- cuprite (cuprous oxide), zinc interstitial defect: r²SCAN (remark: the spin is unsure; a lower state may be missing; the guest may have taken a host atom's site) unpaired electrons (charge +2) 0.0
- carbon (Fd-3m), hafnium on a lattice site, neutral defects, 1 × 10²⁰ cm⁻³, 300 K, RTA: HSE06 (partly with r2SCAN force constants) + T-matrix and Boltzmann transport (remark: the same calculation in r2SCAN missed its lab check; from a small supercell, whose images affect the defect strongly) phonon frequency (below which 50% of the heat is carried) 13 THz, phonon mean free path (below which 50% of the heat is carried) 110 nm
- F_O in amorphous In-Ga-Zn-O (In:Ga:Zn = 4:1:1), charge +1, as a fluoride ion, with F bonded to Ga at 2.15 Å, In at 2.18 Å, In at 2.35 Å, In at 2.58 Å: r²SCAN (remark: a learned potential made the glass) highest harmonic wavenumber of the defect's atoms, with the host held 356 cm-1, Bader charge of that F -0.82 e
- Hf(NEtMe)4 adsorbed on amorphous Si3N4 with 4.3 NH2 and 4.3 NH per nm², coverage 0.43 per nm², intact: HSE06-D3//r2SCAN+rVV10 (remark: not checked against measurements; partly dissociated, with a bond stretched by over 18%; one small patch, and a learned potential made the glass; the surface is metastable, as it has a lower form; a bond of the surface opens) adsorption energy (negative if bound) -1.41 eV
- orthorhombic Hf0.5Zr0.5O2(100) slab supported on non-crystalline Al2O3, O atom (bonded to 3 Al at 1.76 to 1.88 Å; 4.9 Å into the amorphous Al2O3 from the interface) in a stack: HSE06 ΔSCF (remark: atoms' shifts narrowly missed their lab check; one small model of the interface; the alloy is an ordered stand-in; includes this model's interface dipole) core-level O 1s binding-energy shift (relative to the mean line inside the orthorhombic Hf0.5Zr0.5O2) 0.31 eV
- ordered Hf0.5Zr0.5O2 (Pc), hafnium-site titanium, polar orthorhombic phase, Hf and Zr in alternate (001) planes, charge -1, spin 1/2, about C1 symmetry, nucleus: Zr with 7 O at 2.05 to 2.25 Å, 3.42 Å from the atom with the most spin: DD-PBE0 on HSE06 geometries (remark: hardly checked against measurements for such a metal; the isotropic part is numerically unsure by about 3 MHz; the isotropic part lacks core polarization) isotropic ⁹¹Zr hyperfine coupling a -5.20 MHz
- t-phase Hf0.5Zr0.5O2 (P42/nmc) with 6.25% Eu (cation-site basis) and 1.56% compensating O vacancies (O-site basis), fully relaxed, single Hf15Zr15Eu2O63 SQS: r2SCAN+rVV10 effective coordination number of O 3.4, mean bond length of O 2.152 Å
- B in place of one Rh atom 4.3 Å below the Al/Rh-terminated RhAl(110) surface: rev-vdW-DF2 height of B above the clean surface's top atoms -3.69 Å, displacement of B from the lattice site 0.80 Å, distance from B to the nearest Al 2.17 Å, distance from B to the nearest Rh 2.45 Å, Bader charge of B -1.00 e, largest displacement of a host atom 0.35 Å
- gas-phase reaction La(iPr-amd)3 → La(iPr-amd)2 + iPr-amd, iPr-amd: N,N'-diisopropylacetamidinato: ωB97M-V//PBE0-D3(BJ) (remark: not checked against measurements; the functionals disagree widely) bond dissociation enthalpy at 298 K 490.9 kJ/mol, Gibbs energy of reaction at 298 K and 1 bar 422 kJ/mol, Gibbs energy of reaction at 500 K and 1 bar 373 kJ/mol, Gibbs energy of reaction at 700 K and 1 bar 323 kJ/mol
- (110)-oriented silicon in which every top surface atom carries one H atom, etch step (*Si)(*SiH)SiF2 + HCl(g) → (*Si)SiClF2 + *SiH2 (HCl breaking the Si-Si chain bond; once the site has reacted with 1 HF), 1.25 nm² surface cell: HSE06-D3(BJ)//r2SCAN+rVV10 with a ωB97M-V cluster correction (remark: r2SCAN+rVV10 missed its lab check on barriers) activation barrier (from the adsorbed state) 1.61 eV, transition-state energy (relative to the separated reactants) 1.41 eV, reverse barrier 1.45 eV
- amorphous SiO2 with 4.1 OH per nm², etch step (*O)3Si(OH) + HBr(g) → (*O)3SiBr + H2O(g) (HBr replacing OH), at a site where one Si atom starts bonded to O at 1.59, O at 1.61, O at 1.64, O at 1.65 Å, 1.45 nm² cell: RPBE//r2SCAN+rVV10 (remark: r2SCAN+rVV10 missed its lab check on barriers; a lower path may exist; one patch of a glass that a learned potential made; one site of one small amorphous model; the surface is metastable, as it has a lower form) activation barrier (from the adsorbed state) 1.42 eV, transition-state energy (relative to the separated reactants) 1.30 eV, reverse barrier (from the adsorbed products) 0.77 eV, overall barrier (largest rise from any state to a later one, desorption included) 1.46 eV
- ZnInGaO4 (R3m), Li on In's site: r²SCAN (remark: this charge state isn't settled) distance from the Li atom to its nearest neighbour, O (charge +1) 1.87 Å, displacement of the Li atom from the lattice site (charge +1) 0.58 Å, distance from the Li atom to its nearest neighbour, O (charge -1) 2.02 Å, displacement of the Li atom from the lattice site (charge -1) 0.27 Å, distance from the Li atom to its nearest neighbour, O (charge -2) 2.18 Å, displacement of the Li atom from the lattice site (charge -2) 0.06 Å
- amorphous MoO3 with 4.1 OH/nm² (model of the native oxide on Mo), reaction MoCl5 → MoCl4* + Cl* at a full inhibitor layer of aniline (bound by aniline + OH* → C6H6N* + H2O; 2.7 per nm²), less one molecule per cell,, 1.46 nm² supercell: r2SCAN+rVV10 (remark: not checked against measurements; a structure isn't fully relaxed; from a constrained structure, not a true saddle; one patch of a glass that a learned potential made) transition-state energy (relative to the separated reactants) -0.70 eV, activation barrier (from the adsorbed state) 1.17 eV, shift of the transition-state energy by the inhibitor (inhibited less uninhibited surface, each at its best site) 0.07 eV
- 4H-SiC (P63mc), Na on C's site, on the 2b site with 4 Si neighbours at a mean 1.88 Å: r2SCAN with HSE06 band edges (remark: a lower state may be missing; the host's gap may be too narrow) transition level above valence band (+2/+1) 1.72 eV, transition level below conduction band (+2/+1) 1.42 eV
- Ge (Fd-3m) with Tl on 1.56% of the Ge sites (6.8×10²⁰ cm⁻³), periodic array of neutral dopants, at the undoped r2SCAN lattice, no spin-orbit coupling, conduction band edge taken at L: TASK on r2SCAN geometries (remark: not checked against measurements) Fermi level below the valence band edge (undoped host with as many holes in jellium) 0.360 eV
- copper dialuminide (I4/mcm), freestanding 0.57-nm-thick (110)-oriented thin film, 5-atomic-layer slab with two Al-terminated surfaces, each cleaved 1.35 Å above the underlying Al layer: r²SCAN density of states at the Fermi level 0.607 states/(eV atom)
- monoclinic zirconia, zirconium-site silver, charge -1, atom: O with 3 Zr at 2.05 to 2.18 Å, 3.0 Å from the defect: PBEsol ΔSCF on r2SCAN geometries (remark: such values missed their lab check) core-level O 1s binding-energy shift (relative to the same site in the perfect crystal) -0.88 eV, core-level O 1s binding-energy shift (relative to the mean over O's sites in the perfect crystal) -0.65 eV
- Ga dangling bond (backed by two As and one O) with added H near the interface of Al2O3 on Ga-terminated GaAs(001), depth 0.5 Å in GaAs from interface 2, between its lower cation-terminated (001) face and Al2O3: r²SCAN (remark: one site in one model; a lower structure may be missing; not checked against measurements) binding energy (positive if bound) relative to interstitial H 8.1 Å into the GaAs (Fermi level at the VBM of GaAs) 1.38 eV, binding energy (positive if bound) relative to interstitial H 8.1 Å into the GaAs (Fermi level at mid-gap of GaAs) 2.24 eV, binding energy (positive if bound) relative to interstitial H 8.1 Å into the GaAs (Fermi level at the CBM of GaAs) 2.19 eV
- MoC (P-6m2), Co migration by the vacancy mechanism, on C's site, paired with a vacancy of C: PBEsol on r2SCAN geometries (remark: the same calculation in r2SCAN missed its lab check) activation energy of diffusion at a fixed vacancy concentration 1.66 eV
- Sr5Ti4O13 in the Ruddlesden-Popper structure, (001) film clamped to the lattice of SrRuO3, space group Ccc2, the ideal Ruddlesden-Popper cell's axes a ≤ b: PBEsol on r2SCAN+rVV10 geometries (remark: this method missed its lab check; its symmetry isn't settled) optical permittivity along a 5.85, optical permittivity along b 5.85, optical permittivity along c 5.67
- Cp/NiSi(111) (Ni/Si-terminated), surface cell area 1.16 nm²: rev-vdW-DF2 (remark: not checked against measurements) mean formation energy per adsorbate (0.9 per nm², against CH4(g) and H2(g)) 4.28 eV, mean formation energy per adsorbate (1.7 per nm², against CH4(g) and H2(g)) 4.33 eV, mean formation energy per adsorbate (2.6 per nm², against CH4(g) and H2(g)) 4.37 eV, mean formation energy per adsorbate (5.2 per nm², against CH4(g) and H2(g)) 5.68 eV
- amorphous In-Ga-Zn oxide (In:Ga:Zn = 3:1:2), Zn atom (bonded to 4 O; 3.66 Å from the defect) at an O vacancy (charge +2; the missing O was bonded to 3 In and 1 Zn; nearest metals Zn at 1.9 Å, In at 1.9 Å, In at 2.6 Å, In at 2.9 Å and In at 3.0 Å): r²SCAN (remark: such values missed their lab check; a learned potential made the glass) quadrupole coupling C_Q of ⁶⁷Zn -26.1 MHz, field-gradient asymmetry η 0.43
- Cl at the Σ7 (0001) twist grain boundary in hcp Ru, one solute atom per 1.33 nm²: RPBE (remark: only its sign in r2SCAN was checked against measurements) Rice-Wang change in the work of separation per solute atom (negative if embrittling) (solute left where the cleavage finds it) -3.47 eV
- clean W(110), one impact of a neutral 35 eV Ar atom, arriving at 90° to the surface plane, directed at a point 0.1 Å from the highest tungsten atom, line of approach 0.10 Å from top W and 1.48 Å from W 2.1 Å down from the top, target at 0 K, as the force on the impinging particle reaches its maximum: r²SCAN (remark: not checked against measurements; one trajectory, not a mean) potential energy (relative to the slab at rest and the projectile far away) 29.46 eV
- a single Rh adatom on Rh(111) with Al in a quarter of its top layer: GGA-PBEsol (remark: the added element's arrangement is assumed) distance to the nearest Rh atom (at the easiest hop's saddle) 2.39 Å, height above the clean surface's outermost atom (at the easiest hop's saddle) 1.86 Å, Bader charge (at the easiest hop's saddle) -0.12 e, magnitude of its Hirshfeld spin moment (at the easiest hop's saddle) 0.00 μB
- gas-phase reaction Ti(NHtBu)(OMe)3 → Ti(NH2)(OMe)3 + Me2C=CH2: transition-state theory on r2SCAN-D4//PBE0-D3(BJ) (remark: not checked against measurements) log10 of the high-pressure rate constant in s⁻¹ (200 °C) -16.7, log10 of the high-pressure rate constant in s⁻¹ (300 °C) -11.4, log10 of the high-pressure rate constant in s⁻¹ (400 °C) -7.7
- gaseous 4-methylamino-3-penten-2-one (Hacnac), C atom (bonded to O and 2 C), isolated-molecule calculation: HSE06 ΔSCF on r2SCAN+rVV10 geometries core-level C 1s binding energy (from the vacuum level, calibrated to one measured line) 292.05 eV, core-level C 1s binding-energy shift (relative to C bonded to 4 H in gaseous CH4) 1.21 eV
- Cu (Fm-3m), interstitial B, under 1 bar each of B2H6 and H2, if no compound forms: r2SCAN+rVV10 on rescaled r2SCAN geometries (remark: the same calculation in r2SCAN missed its lab check on heats of solution) log10 of the solubility in B atoms per host atom (100 °C) -16.5, log10 of the solubility in B atoms per host atom (400 °C) -6.9, log10 of the solubility in B atoms per host atom (800 °C) -2.3
- interstitial B at the Σ7 (321)[-111] symmetric tilt grain boundary in CsCl-type RuAl, boundary loaded with 1.0 solute atoms per nm²: PBEsol + Landauer transport (remark: the same calculation in r2SCAN missed its lab check on pure metals' clean boundaries; may not be converged) specific resistance added to the clean boundary's 0.020 fΩ m², specific resistance 1.09 fΩ m², mean electron reflection probability 59.9 %, Landauer conductance per area 0.5487 ×10¹⁵ S/m²
- Si0.5Ge0.5(100)-2×1 surface with one hydrogen atom bonded to each end of every dimer, reaction Si-H* + aniline → Si-NHPh* + H2, 1.22 nm² supercell: HSE06-D3(BJ)//r2SCAN+rVV10 (remark: not checked against measurements; one random arrangement of the alloy) reaction energy (from the separated reactants to the adsorbed products) -0.55 eV, reaction energy (from the separated reactants to the separated products) -0.46 eV, desorption energy of the gaseous product 0.08 eV
- monoclinic hafnium oxide (P21/c), boron interstitial defect, charge 0, spin 1/2, about C1 symmetry, nucleus: Hf with 7 O at 2.10 to 2.21 Å and 1 B at 2.36 Å, 2.36 Å from the atom with the most spin: PBEsol on HSE06 geometries (remark: this charge is never the stable one) net spin on the atom (in its Voronoi cell) 0.201 electrons
- Ir(111) (one adatom), reaction Ir(HCOO)2* + HCOOH(g) → Ir(HCOO)3* + 0.5 H2(g) at the added Ir atom (originally bonded to 3 Ir), 1.59 nm² surface cell: RPBE//r2SCAN+rVV10 (remark: not checked against measurements; a state may be metastable) reaction energy of the ligand's uptake 0.08 eV